{"compound": "BaHfF6", "space_group": "Cmme", "system": "neutral Ba vacancy, Ba-rich", "method": "r2SCAN", "unrelaxed formation energy E_f [eV]": 15.85, "net moment change [μB]": 2}
{"compound": "silver tetrachloroaurate", "space_group": "C2/c", "system": "Ag antisite on the Au site", "method": "HSE06", "remark": "further charges may be stable", "(0/−) CTL above the VBM [eV]": 1.19, "(0/−) CTL below the CBM [eV]": 0.59}
{"compound": "PtBa6P", "space_group": "C2/m", "method": "r2SCAN+rVV10", "interlayer spacing in the crystal [angstrom]": 6.97, "distance of closest approach between atoms of different layers [angstrom]": 4.80}
{"compound": "CuZnTiP3O12", "space_group": "R3c", "system": "neutral O-site vacancy, 18b site (0.13, 0.47, 0.12), under O-rich conditions", "method": "r2SCAN", "E_form [eV]": 1.12}
{"compound": "thorium germanate", "space_group": "I41/a", "system": "(001)-oriented surface, terminated by 2 O, with ThGe beneath", "method": "r2SCAN", "filled surface-state level above Ev [eV]": 0.34, "mean in-plane tensile surface stress [N/m]": 2.1}
{"compound": "Ruddlesden-Popper Fe2Sr3O7", "system": "(103)-oriented surface, O-terminated, with half a layer of Sr and FeO beneath", "method": "r2SCAN", "E_vac − EF [eV]": 4.29}
{"compound": "V4MnCoO12", "space_group": "P1", "system": "(01-1)-oriented surface, terminated by 2 O, with MnV2O2 beneath, from the bulk band edges", "method": "r2SCAN+U", "conduction band minimum below the vacuum level [eV]": 5.65}
{"compound": "ScCuBaSe3", "space_group": "Cmcm", "system": "(100)-oriented surface, ScCuBaSe3-terminated, with ScCuBaSe3 beneath, from the bulk band edges", "method": "HSE06", "conduction band minimum below the vacuum level [eV]": 3.03}
{"compound": "BaSm2PtO5", "space_group": "P4/mbm", "system": "Mg on Sm's site, in the growth that favours it most", "method": "r2SCAN with HSE06 band edges", "remark": "further charges may be stable", "charge-state 0 formation energy (EF at the VB maximum) [eV]": 1.73, "charge-state -1 formation energy (EF at the VB maximum) [eV]": 2.37}
{"compound": "Heusler MnRh2Ge", "space_group": "Fm-3m", "system": "(110)-oriented surface, MnRh2Ge-terminated, with MnRh2Ge beneath", "method": "r2SCAN", "shift of the outer Rh atoms toward the vacuum, relative to the slab midplane [angstrom]": -0.14, "shift of the outer Mn atoms toward the vacuum, relative to the slab midplane [angstrom]": 0.18, "shift of the outer Ge atoms toward the vacuum, relative to the slab midplane [angstrom]": 0.03}
{"compound": "MoY3O6", "space_group": "R-3", "system": "neutral O-site vacancy, Wyckoff site 18f, x = 0.03, y = 0.21, z = 0.4, O-rich chemical potential", "method": "r2SCAN+U", "E_form [eV]": 6.43}
{"compound": "PdGeBi", "space_group": "C2/m", "method": "r2SCAN+rVV10", "calculated Eg [eV]": 0.00}